Simulation summary

## gas-phase reaction EtCpH → EtCp + H, EtCpH: 1-ethylcyclopentadiene
ωB97M-V//PBE0-D3(BJ) results
remark: not checked against measurements
enthalpy change for the reaction at 298 K: 335.3 kJ/mol

## Ta at the bcc Mo Σ13 (510)[001] symmetric tilt boundary, A = 0.76 nm² per solute
PBEsol results
remark: the same calculation in r2SCAN missed its lab check
energy change on moving the solute from a substitutional site in bulk Mo to the most stable segregation site: -0.36 eV

## 4H polytype of SiC (P6₃mc) with tin substituted for 6.25% of its silicon atoms (3.0×10²¹ dopants per cm³), periodic array of neutral dopants, site beside 4 C (hexagonal), at the undoped r2SCAN lattice, site symmetry 3m
r2SCAN results
remark: not checked against measurements; another form is close in energy, and other methods may prefer it
c-axis lattice strain upon cell relaxation: 1.059 %
linear strain transverse to c on releasing the cell constraint: 1.030 %
Δa/a per unit doping concentration: 3.44 Å3
calculated bandgap shift caused solely by the dopants' lattice strain: 0.001 eV

## amorphous InGaZnO4 at zero adsorbate coverage, etch step *In + *OH + HF(g) → *In-F + H2O(g) (HF turning OH into H2O, with its F going to In; once the site has reacted with 1 HF), 1.16 nm² supercell
r2SCAN+rVV10 results
remark: one patch of a glass that a learned potential made
interatomic In-F distance in the activated complex (bond made by the reaction): 2.18 Å
interatomic O-H distance in the activated complex (bond made by the reaction): 1.28 Å
interatomic F-H distance in the activated complex (bond cleaved by the reaction): 1.08 Å
interatomic O-In distance in the activated complex (bond cleaved by the reaction): 2.57 Å
interatomic O-Ga distance in the activated complex (bond cleaved by the reaction): 1.88 Å
lower bound on the magnitude of the transition-state imaginary frequency: 123 cm⁻¹

## gaseous Ti(tBu)Cl3, name: (tert-butyl)trichlorotitanium
PBE0-D3(BJ)//ωB97X-D3(BJ) results
remark: not checked against measurements
ionisation energy (vertical): 9.07 eV
vertical electron affinity: 1.66 eV
AEA: 2.16 eV
vertical detachment energy of the anion: 2.54 eV

## Sn-alloyed polar Pca2₁ ZrO2 with Sn on 12.5% of cation sites, no applied stress, Zr28Sn4O64 quasirandom supercell (one configuration), homogeneous reversal via polar-spacer layer interchange
LDA results
remark: not checked against measurements
ΔE(reversed − initial), same dopant site occupancy: 1.2 meV per formula unit
½ΔP on switching, c-axis component: 52.7 μC cm⁻²

## diamond cubic Si in Fd-3m, Ag on Si's site next to interstitial H, charge +1, spin 1/2, about C1 symmetry, nucleus: Si with 4 Si at 2.35 to 2.36 Å, 3.75 Å from the atom with the most spin
DD-PBE0 on HSE06 geometries results
remark: the isotropic part lacks core polarization
isotropic ²⁹Si hyperfine parameter A_iso: -17.6 MHz
silicon-29 dipolar hyperfine coupling constant (A∥ − A_iso)/2: -4.86 MHz

## slab model of the tetragonal HfO2 (112) surface (P42/nmc, free-standing, 8 cation layers), HF adsorbed on both surfaces at 3 per 36 Å² each, indexed to lattice parameters 3.6, 3.6 and 5.2 Å
r2SCAN+rVV10 results
remark: not checked against measurements; it may have no barrier to the lower form; only metastable
ECN of cation layer 1 from each surface, averaged over the two sides: 6.5
ECN of cation layer 2 from each surface, averaged over the two sides: 6.0
ECN of cation layer 3 from each surface, averaged over the two sides: 6.4
ECN of cation layer 4 from each surface, averaged over the two sides: 6.35